First-principles data

Within optB88-vdW//rev-vdW-DF2, CH2C(C)C(CH2)O adsorbed on Ru(10-11) (remark: the same calculation in rev-vdW-DF2 missed its lab check) is found to have an E_form (ref. CH₄(g), H₂O(g), H₂(g)) of 4.07 eV.
Within HSE06 (relaxed in HSE06), a-InGaZnO₄ with interstitial O (site with a peroxide configuration at q = 0, O–Ga = 1.88 Å and O–Zn = 2.07 Å on one O, O–Zn = 2.00 and 2.22 Å on the other, E_F at the CBM, referenced to ½O₂) (remark: a learned potential made the glass; not checked against measurements, and a related check on crystals missed; one site in one model) is found to have an energy of formation for charge state 0 of 1.16 eV and an energy of formation for charge state -1 of 0.51 eV.
Within RPBE//rev-vdW-DF2, cyclo[CCCHCHCH] adsorbed on Al/Sc-terminated Al3Sc(111) precovered with 13.8 Al per nm² (cell cross-section 1.16 nm^2) (remark: the same calculation in rev-vdW-DF2 missed its lab check on clean surfaces; the surface itself rearranges; an adsorbed state may be short-lived) is found to have an energy of formation from CH₄(g) and H₂(g) of 7.13 eV and an adsorption energy penalty vs. the clean surface (positive = weaker binding) of 0.36 eV.
Within optB88-vdW//rev-vdW-DF2, Ti(NH₂)F₄ adsorbed on the N/Ti-terminated TiN(100) surface (remark: the same calculation in rev-vdW-DF2 missed its lab check) is found to have a formation energy w.r.t. Ti(s) + HF(g) + NH₃(g) + H₂(g) of -10.13 eV.
Within rev-vdW-DF2, the CHNC adsorbate on Mo(111) (remark: this method missed its lab check) is found to have an E_form (ref. CH₄(g), NH₃(g), H₂(g)) of 2.14 eV.
N atom adsorbed on the Rh(111) surface was studied in optB88-vdW//rev-vdW-DF2 (remark: the same calculation in rev-vdW-DF2 missed its lab check), where its energy of formation from NH₃(g) and H₂(g) equals 0.36 eV.
Within r2SCAN+rVV10//rev-vdW-DF2, Mo(NH3)(CO)2 adsorbed on Mo/N-terminated β-Mo2N(001) (remark: the same calculation in rev-vdW-DF2 missed its lab check; the surface itself rearranges) is found to have a ΔE_f (vs. Mo(s), CH₄(g), H₂O(g), NH₃(g), H₂(g)) of 1.35 eV.
interstitial O in amorphous In-Ga-Zn oxide (In:Ga:Zn = 5:1:6) (at a site where it rests at charge 0 as a peroxide ion, with O bonded to Zn at 2.15 Å, In at 2.26 Å, Zn at 2.45 Å, and O bonded to Zn at 2.01 Å, In at 2.23 Å, Ga at 2.32 Å, Fermi level at the conduction band minimum, against ½O2) was studied in r²SCAN (remark: a learned potential made the glass; not checked against measurements, and a related check on crystals missed; one site in one model), where its energy of formation for charge state 0 equals 0.58 eV and its energy of formation for charge state -2 equals -0.02 eV.